{"compound": "perovskite cell of 8 PbTiO3 units with 4 of its titanium atoms replaced by zirconium", "system": "single SQS, relaxed to zero stress", "method": "LDA", "remark": "not checked against measurements", "energy measured from the phase-separated perovskites 0.5 PbTiO3 + 0.5 PbZrO3 [meV per formula unit]": 60.6}